DFT results

AgBPt$_2$ (R3m, #160) by DFT-PBEsol → bulk resistivity × MFP, c direction 14.83 10⁻¹⁶ Ω m²
Al$_3$Zn$_2$ (R$\bar{3}$m, #166) by DFT-r2SCAN → bulk resistivity × MFP, c direction 6.533 10⁻¹⁶ Ω m²
Ru4RhAg (P-6m2) by DFT-r2SCAN → bulk resistivity × MFP, c direction 12.98 10⁻¹⁶ Ω m²
CaCd$_2$GeSi (I4mm, #107) by DFT-PBEsol → bulk resistivity × MFP, c direction 9.400 10⁻¹⁶ Ω m²
Sc2N (P63mc) by DFT-r2SCAN → bulk resistivity × MFP, c direction 20.10 10⁻¹⁶ Ω m²
WRh5 (P-62m) by DFT-r2SCAN → bulk resistivity × MFP, c direction 5.262 10⁻¹⁶ Ω m²
Si$_3$SrZn (I4mm, #107) by DFT-r2SCAN → bulk resistivity × MFP, c direction 65.65 10⁻¹⁶ Ω m²
AlCHfSc$_2$ (P4/mmm, #123) by DFT-r2SCAN → bulk resistivity × MFP, c direction 17.31 10⁻¹⁶ Ω m²